Calculated properties

Pt3Ti5 (space group No. 193); PBEsol; density of states within about 0.4 eV of the Fermi level 1.148 states/eV per atom
MoReS3Se (space group P2/m), sheet, 1 layer; v2-sregTM; density of states within about 0.2 eV of the Fermi level 0.526 states/eV per atom
GdP5 (space group No. 11), Gd-site Ca, 1 in 6; PBEsol; lattice constant a 4.764 Å; lattice constant b 9.421 Å; lattice constant c 5.360 Å; mean distance from the doped site to its 8 nearest neighbours 2.970 Å; change in volume per atom -1.490 %
Nb2Zr3CN4 (space group No. 8), Nb-site Ti (next to 3 C and 3 N), 1 in 6; PET-OMAD-S (machine-learned potential); substitution energy -0.99 eV
ScY5N6 (space group No. 12), Y-site La (site 3 of 3), 1 in 15; HSE06 (remark: doubtful: it includes the strain energy of another functional's geometry); substitution energy 1.63 eV
Zr4PN2 (space group No. 63), N-site O, 1 in 8; r2SCAN+D3(BJ); substitution energy -1.40 eV
Ba2Zn2PAsO (space group Cm), (010) surface, 4.0 Å film; GAM; ionization energy 3.18 eV
CaPd2NiGa4 (space group R-3m); r2SCAN; density of states within about 0.4 eV of the Fermi level 0.371 states/eV per atom
Ni2B2ClF9 (space group No. 1), far pair; mBEEF (remark: not the ground state); net spin moment of the cell 8 μB; largest spin moment on one atom 1.804 μB
In2NP (space group No. 156), neutral H interstitial defect, 36-atom cell, from the pure elements; r2SCAN (remark: doubtful); formation energy -0.31 eV
CrCo2In (space group Fm-3m); PBEsol+DMFT; largest lasting moment of a d shell in the paramagnet 3.014 μB; largest instantaneous moment of a d shell 3.386 μB
MoZrSe4 (space group No. 8); PET-OMAD-S (machine-learned potential) (remark: doubtful: it includes the strain energy of another functional's geometry); formation energy -0.93 eV per atom
Pb4MgS4Se (space group No. 44), (100) face, 4.1 Å film; PET-MAD-S 1.6 (machine-learned potential); surface energy 0.28 J/m²
AgAl7 (space group R-3m), (11-20) surface, 7.2 Å film; r2SCAN; surface energy 1.02 J/m²
TlNbOF4 (space group C2); SevenNet-0 (machine-learned potential); volume 21.7 Å³ per atom
Pd2MnO6 (space group No. 162), 2D form, 2 layers; OFR2; ionization energy 7.37 eV
anatase titanium dioxide (space group No. 141), (101) face, 7.0 Å film; HSE12s; electron affinity 4.21 eV; vs experiment: TiO2 (anatase, I41/amd): electron affinity = 4.1 eV (conduction band minimum relative to vacuum)
InAuZr (space group No. 189), (10-10) face, 6.2 Å film; PET-OMat-S (machine-learned potential); surface energy 1.31 J/m²
NbW2B6 (space group R-3m); PBEsol+DMFT; calculated band gap 0.00 eV
InGa3P3As (space group Amm2), neutral As vacancy, 32-atom cell; PBEsol (remark: doubtful: the moment doesn't fit the electron count, so bands are partly filled on this k-mesh); calculated widest gap near the Fermi level 0.300 eV; calculated gap between filled and empty levels 0.000 eV
Ir2Ru2La2As3P (space group No. 5); HSE06; volume 18.7 Å³ per atom
La5CoAu2 (space group Pbam), (100) surface, 4.5 Å film; PBEsol; work function 2.73 eV
AuPt (space group No. 129), neutral N interstitial defect, 36-atom cell; SG4; density of states within about 0.4 eV of the Fermi level 0.764 states/eV per atom
Bi2ZnBa2 (space group No. 36); HISS; calculated band gap 0.50 eV
NiMoNb2 (space group No. 123), (110) face, 6.8 Å film; HISS (remark: doubtful: it includes the strain energy of another functional's geometry); surface energy 2.58 J/m²
L12 CrPd3 (space group Pm-3m), neutral H interstitial, 32-atom cell; PBEsol; density of states within about 0.4 eV of the Fermi level 1.095 states/eV per atom; net spin moment of the cell 0.000 μB; largest spin moment on one atom 3.011 μB
La2Sc3 (space group R-3m), (11-20) surface, 6.8 Å film; r2SCAN+SOC; density of states within about 0.2 eV of the Fermi level 1.463 states/eV per atom
Ti3NbMn4 (space group Pmmm), Ta substituting for Ti (14-fold site), 1 in 12; optB88-vdW (remark: doubtful: it includes the strain energy of another functional's geometry); substitution energy -0.08 eV
Al7AgLa2 (space group No. 115), Al-site Ge (site 2 of 5), 1 in 28; PBEsol; substitution energy 0.18 eV
HfFe2F8 (space group No. 121), (110) face, 10.4 Å film; PBEsol+DMFT; largest lasting moment of a d shell in the paramagnet 3.930 μB; largest instantaneous moment of a d shell 3.939 μB
In4Ag8B4PSe15 (space group No. 1); r2SCAN; lattice constant a 8.302 Å; lattice constant b 8.360 Å; lattice constant c 12.17 Å
Al5Mn2V (space group No. 139), (100) face, 3.8 Å film; r2SCAN; density of states within about 0.2 eV of the Fermi level 0.714 states/eV per atom; spin polarisation near the Fermi level -42.50 %; largest spin moment on one atom 3.424 μB